Calculated properties

| Compound | Symmetry | Functional | Volume [A^3/atom] |
|---|---|---|---|
| Si5C3Sn2 | Cm | LDA | 15.2 |
| CaSn3S4 | Pm-3m | MACE-MPA-0+D3(BJ) (machine-learned potential) | 24.0 |
| ordered Ge0.25Si0.75 | C2/m | GFN1-xTB (tight binding) | 22.5 |
| In3NAsSb | P3m1 | SevenNet-0 (machine-learned potential) | 26.4 |